Q: What does RPBE//rev-vdW-DF2 give for the reaction NiCp(NO)* → Ni(cyclo[CCHCHCHCH])(NO)* + H* on Ni/Si-terminated NiSi(111) precovered with 2.6 Si per nm² (supercell area of 1.16 nm²) (remark: an adsorbed state may be short-lived)?
A: The reaction barrier measured from the adsorbed reactant is 1.30 eV.

Task: estimate the HISS + one-dimensional multiphonon theory with HSE06 coupling result for a complex of a vacancy on the nitrogen sublattice and hydrogen at an interstitial site in β-Si3N4 (3-coordinate N site, mean N–Si bond length 1.73 Å, spin-only moments 1 μB (charge +1) and 0 μB (charge 0), charge +1 in a higher-lying local minimum) (remark: one charge is never the lowest (negative U); such values missed their lab check badly, and real capture can be far faster).
Answer: σp (direct multiphonon, 300 K, q = 0) 5.8e-16 cm²

Q: What does HSE06 on r2SCAN geometries give for an O atom (bonded to 2 Ga and 1 Zn; 2.85 Å from the defect) at interstitial H (charge -1; as a hydroxyl; nearest metals Ga at 2.5 Å, Zn at 2.5 Å, Zn at 2.5 Å, Ga at 3.0 Å and Ga at 3.0 Å) in amorphous Ga-Zn oxide (Ga:Zn = 2:1) (remark: such values missed their lab check; a learned potential made the glass; metals trap two of the electrons; includes a lasting rearrangement of the glass)?
A: The electric quadrupole coupling constant C_Q of the O-17 nucleus is 5.14 MHz.

Q: What does rev-vdW-DF2 give for OH adsorbates on η2-CuAl(001) with Al/Cu termination, b < c < a axis convention (supercell area of 1.23 nm²) (remark: not checked against measurements)?
A: The integral formation energy per adsorbate at 0.8 nm⁻², H2O(g)/H2(g) references is -1.44 eV.

Q: What does rev-vdW-DF2 on r2SCAN+rVV10 geometries give for one He atom in non-crystalline LaAlO3 (at one cell's lowest site, centred 2.56 Å from the nearest atom of the undisturbed glass, closest contacts He to O 2.62 Å and He to O 2.63 Å) (remark: not checked against measurements; a learned potential made the glass)?
A: The insertion energy (from the gas phase, negative when bound) is 0.15 eV.

Q: What does optB88-vdW//rev-vdW-DF2 give for the Rh(CH2CHCH2)(CO)2* → Rh(CH2CHCH2)(CO)* + CO* step on a mixed Al/Rh-terminated RhAl(110) slab carrying 4.0 co-adsorbed Al(CH3) per nm² (supercell area of 1.01 nm²) (remark: this method puts whole depositions too far uphill; an adsorbed state may be short-lived)?
A: The ΔrE for separately adsorbed species is -0.85 eV.

Task: estimate the transition-state theory on ωB97M-V//r2SCAN+rVV10 result for the reaction O-H* + SiH3(NiPr2) → O-SiH3* + HNiPr2 (first ligand exchange) on hydroxylated bixbyite Y2O3(111) with 3.1 bridging OH/nm² (1.94 nm² supercell) (remark: r2SCAN+rVV10 missed its lab check on barriers; a higher saddle may lie on the way; the products lie above the transition state).
Answer: log₁₀ of the first-order rate constant for reaction from the adsorbed state, in s⁻¹, at 100 °C -1.6, log₁₀ of the first-order rate constant for reaction from the adsorbed state, in s⁻¹, at 200 °C 1.4, log₁₀ of the first-order rate constant for reaction from the adsorbed state, in s⁻¹, at 300 °C 3.3 and log₁₀ of the first-order rate constant for reaction from the adsorbed state, in s⁻¹, at 400 °C 4.6

Q: What does r2SCAN+rVV10 + harmonic transition-state theory on rescaled rev-vdW-DF2 geometries and vibrations give for outward H diffusion at the (0001) surface of ferromagnetic Co (at 10.5 H nm⁻² (5 in the cell), for the most weakly bound atom with the others left on the surface: lowest-energy site down to 2.15 Å → lowest-energy surface site, tunneling ignored) (remark: not checked against measurements)?
A: The log₁₀(k/s⁻¹) at 200 °C is 10.7, the log₁₀(k/s⁻¹) at 300 °C is 11.1 and the log₁₀(k/s⁻¹) at 400 °C is 11.4.

Task: estimate the rev-vdW-DF2 result for an ordered monolayer of the carboxylic acid C3H6O2 (R-COOH → RCOO* + H*, R = ethyl, H* on a surface anion) on bare GaN(10-10) surface (grafting density 2.43 molecules/nm², 2 per simulation cell) (remark: this kind of calculation missed its lab check; such changes were mostly too negative).
Answer: coating-induced work function change Δφ from the vacuum level shift under flat-band conditions -1.38 eV

Task: estimate the optB88-vdW//rev-vdW-DF2 result for the decomposition of *Ir(CH2CCH2)(CO)3 to *Ir(CO)3 and *CH2CCH2 on CH3C-modified Ir(111) (CH3C coverage 6.2 nm⁻²) (supercell area of 1.61 nm²) (remark: the same calculation in rev-vdW-DF2 missed its lab check on clean surfaces' barriers).
Answer: reverse Ea relative to isolated adsorbed products 0.94 eV

Task: estimate the PBE0-D3(BJ) on r2SCAN+rVV10 geometries result for the reaction Ge-O + NH3 → Ge-NH2 + H-O of one molecule with one Ge-O bond in non-crystalline GeO2 (single site chosen for a low-energy product: bond length 1.76 Å, Ge under attack with 4 O neighbors, departing O with 2 Ge neighbors and a bond angle of 142°) (remark: the same calculation in r2SCAN+rVV10 missed its lab check on reaction energies; a learned potential made the glass).
Answer: energy change on reaction, starting from the free gas and the gas-free glass (negative when favoured) -0.80 eV

Task: estimate the LAK ΔSCF on r2SCAN geometries result for an O atom (of a hydroxyl; neighbours Ga at 1.92 Å (which has 5 O), Ga at 1.96 Å (3 O); H at 0.976 Å; 0.98 Å from the defect) at interstitial H (charge -1; as a hydroxyl; nearest metals Ga at 2.4 Å, Ga at 2.5 Å, Ga at 2.7 Å, Ga at 2.9 Å and Ga at 3.2 Å) in amorphous Ga2O3 (a-Ga2O3) (remark: a learned potential made the glass; metals trap two of the electrons; includes a lasting rearrangement of the glass; without the cell's charged background, about 0.2 eV higher per unit of positive charge).
Answer: oxygen 1s core-level binding energy minus its mean value in the film without defects 1.17 eV

Task: estimate the PBEsol result for V diffusion along the Σ7 (21-30)[0001] symmetric tilt grain boundary in hcp Ru (remark: the same calculation in r2SCAN missed its lab check).
Answer: energy change on segregation from the lowest-energy site in bulk Ru (negative if energetically favourable) -0.47 eV

Task: estimate the HSE06-D3(BJ)//r2SCAN+rVV10 with a ωB97M-V cluster correction result for the reaction F* + H* → HF(g) (recombinative desorption) at two top atoms that face each other across a trough (Ge-F and Sn-H) on H/Ge(110) surface, H-covered everywhere but the reaction site (1.36 nm² supercell) (remark: not checked against measurements).
Answer: energy of reaction to the separated products 2.16 eV, reaction energy to the adsorbed products, before desorption 1.31 eV and ΔE_des of the gaseous product 0.85 eV

Q: What does RPBE at r2SCAN's lattice give for a complex of substitutional sulfur and substitutional selenium in Si (charge +2, C3v symmetry, atom: the defect's S, with 3 Si as neighbours)?
A: The ωE (stiffest axis, all other atoms clamped, 64-site cell, 1 k-point) is 305 cm-1.

Q: What does r2SCAN on HSE06 geometries give for Sc on Si's site next to interstitial F in 4H-SiC (P63mc) (4H polytype, charge -1, spin 1/2, on the quasi-cubic site of Si, about C1 symmetry, nucleus: Si with 4 C at 1.87 to 1.89 Å, 4.38 Å from the atom with the most spin) (remark: this charge is never the stable one; the isotropic part lacks core polarization)?
A: The A_iso(²⁹Si) is -18.6 MHz and the ²⁹Si anisotropic hyperfine parameter b (with A∥ = a + 2b) is -3.67 MHz.

Q: What does LAK on r2SCAN geometries give for an In atom (bonded to 5 O; 3.44 Å from the defect) at an O vacancy (charge +2; the missing O was bonded to 2 Ga and 1 Zn; nearest metals Ga at 2.0 Å, Ga at 2.3 Å, Ga at 2.6 Å, Zn at 2.7 Å and In at 3.4 Å) in a-In–Ga–Zn–O with cation ratio In:Ga:Zn = 1:4:1 (remark: such values missed their lab check, which had only other elements; a learned potential made the glass; includes a lasting rearrangement of the glass)?
A: The ¹¹⁵In NQCC (C_Q) is 206 MHz.

Q: What does r2SCAN give for sulfur at an interstitial site in AlTiN2 (I41/amd) (S on the N site with the host atom pushed off it, p(S2) = 1 bar, assuming no compound formation) (remark: not checked against measurements; the small cell strains the interstitial, raising its energy)?
A: The log₁₀ ceq (dissolved S atoms per host atom, T = 100 °C) is -81.6, the log₁₀ ceq (dissolved S atoms per host atom, T = 400 °C) is -47.5 and the log₁₀ ceq (dissolved S atoms per host atom, T = 800 °C) is -31.7.

Q: What does PBEsol ΔSCF on HSE06 geometries give for an added Al atom (bonded to 5 O at 1.72 to 1.95 Å; 0.2 Å into the amorphous SiO2 from the interface) at an O vacancy with 2 Al in place of Zr and Hf beside it (charge -2; 0.8 Å into the orthorhombic Hf0.5Zr0.5O2 from the interface) in a stack of o-Hf0.5Zr0.5O2(100) on a-SiO2 (remark: atoms' shifts narrowly missed their lab check; one small model of the interface; the alloy is an ordered stand-in; includes a wider rearrangement of the stack; atoms move off their sites)?
A: The core-level Al 2p binding energy (from the valence band maximum of orthorhombic Hf0.5Zr0.5O2, calibrated to one measured line) is 72.21 eV.

Q: What does ωB97M-V/SMD//B3LYP-D4 with 12 explicit outer waters give for aqueous [Ga(C6H12NO4)(H2O)2]²⁺ (octahedral, singlet, ligand bound by 2 alcohol OH, 1 amine N and 1 carboxyl O, protonated at coordinated alcohol O ×2; ligand, in any protonation state: bicinate)?
A: The Σq_IAO(outer H2O) is 0.61 e.

Task: estimate the PBEsol result for the band of the antisymmetric Mo-O stretch of O bonded to Cu and Mo (one mode per cell) at the reacting site after the step MoO2Cl2 → MoO2Cl* + Cl* on bare Cu(111) surface (0.9 nm² surface cell) (remark: not checked against measurements; the product may have lower forms).
Answer: integrated IR absorption intensity per cell, polarised along the surface normal 0.0 km/mol

Task: estimate the r2SCAN with HSE06 band edges result for gallium-site rhodium in ordered Ga0.25Al0.75P (P-43m) (alloy with ordered site occupancies, growth conditions best suited to forming the defect, μ_Rh − μ_Rh(elemental) = -1.3 eV, μ_Ga − μ_Ga(elemental) = -0.59 eV) (remark: an unsure finite-size correction; not checked against measurements).
Answer: formation energy at the VBM for charge state -3 9.46 eV

Task: estimate the PW6B95-D3(BJ)//ωB97X-D3(BJ) result for the homogeneous gas reaction in which TaHI4 and BH3 swap ligands to yield TaH2I3 and BH2I (remark: not checked against measurements).
Answer: H(products) − H(reactants) at 298 K 64.8 kJ/mol

Task: estimate the ωB97M-V//ωB97X-D3(BJ) result for the gas-phase dissociation Hf(allyl)(NMe2)3 → Hf(NMe2)3 + allyl (remark: not checked against measurements).
Answer: bond cleavage energy at 0 K 3.07 eV

Task: estimate the CCSD(T)//ωB97X-D3(BJ) result for the gas-phase dissociative electron attachment e⁻ + ScCl3(OMe2) → ScCl3⁻ + Me2O (remark: not checked against measurements).
Answer: minimum energy thermochemically required for the reaction at 0 K -0.09 eV

Task: estimate the r2SCAN result for B_i diffusion in Ti5Si3 (P63/mcm) (remark: not checked against measurements).
Answer: migration energy Em along [001] excluding zero-point energy 2.85 eV and Em along [001] (with ZPE) 2.83 eV

Task: estimate the transition-state theory with Eckart tunneling on ωB97M-V//ωB97X-D3(BJ) result for the gas-phase reaction MoH2Cp2 + SiCl(OSiH3)3 → MoH2CpCl + Si(OSiH3)3(cyclo[CHCHCHCHCH]) (second reactant: a molecular model of a chloride; surface modeled: silica) (remark: not checked against measurements).
Answer: log10 of the reaction efficiency k/k_coll at 100 °C in the high-pressure limit -35.0, log10 of the reaction efficiency k/k_coll at 200 °C in the high-pressure limit -29.2, log10 of the reaction efficiency k/k_coll at 300 °C in the high-pressure limit -25.5 and log10 of the reaction efficiency k/k_coll at 400 °C in the high-pressure limit -22.8

Task: estimate the HSE06 result for a complex of aluminum-site gallium and hydrogen at an interstitial site in α-Al2O3 (R-3c) (total magnetic moment 1 μB for q = -2 and 0 μB for q = -3, metastable configuration at q = -3) (remark: the pair isn't bound at some charges; such barriers missed their lab check, and real ones can be far lower).
Answer: classical activation energy for electron capture at charge -2, from the CC diagram 0.32 eV and ΔEb for e⁻ capture (Marcus), initial charge state -2 0.31 eV

Q: What does HSE06 on r2SCAN geometries give for rutile GeO2 (P42/mnm) with a 4.17% Ta fraction on the Ge sublattice (1.5×10²¹ cm⁻³) (periodic dopants in the neutral charge state, lattice vectors of the r2SCAN-relaxed undoped host, spin-orbit effects omitted) (remark: this method missed its lab check; other states lie between the host-like edges)?
A: The theoretical doping-induced change in the separation of the host-like conduction and valence band edges is 0.212 eV.

Task: estimate the transition-state theory with Eckart tunneling on CCSD(T)//ωB97X-D3(BJ) result for the homogeneous gas reaction in which SiF4 and SiCl4 swap ligands to yield SiClF3 and SiCl3F (remark: not checked against measurements).
Answer: log10 of the high-pressure-limit rate constant (cm³ molecule⁻¹ s⁻¹) at 100 °C -41.0, log10 of the high-pressure-limit rate constant (cm³ molecule⁻¹ s⁻¹) at 200 °C -35.3, log10 of the high-pressure-limit rate constant (cm³ molecule⁻¹ s⁻¹) at 300 °C -31.6 and log10 of the high-pressure-limit rate constant (cm³ molecule⁻¹ s⁻¹) at 400 °C -28.9

Q: What does rev-vdW-DF2 give for the reaction Ti(N(CH3)2)2Cl2* + H* → Ti(N(CH3)2)2Cl* + HCl* on Al-terminated γ-TiAl(110) precovered with 6.6 H per nm² (1.37 nm² cell) (remark: this method missed its lab check on clean surfaces' barriers; the layer rearranges into a lower form than its reference; the layer has a lower arrangement that the search missed; only an estimate, as no saddle converged)?
A: The barrier height from the separately adsorbed reactants is 2.05 eV.

Q: What does HSE06 give for a complex of silicon-site gallium and silicon-site gallium in zinc-blende Si0.5Ge0.5 (an ordered alloy, charge -1, spin 1/2, about C2v symmetry, nucleus: Si with 4 Ge at 2.39 to 2.41 Å, 4.58 Å from the atom with the most spin, mean of 4 alike) (remark: the cell is far too small for this state; the isotropic part lacks core polarization)?
A: The eigenvalue of A(²⁹Si) closest to zero is 1.48 MHz, the ²⁹Si A-tensor principal component of second-largest magnitude is 3.87 MHz and the largest-magnitude principal component of A(²⁹Si) is 4.25 MHz.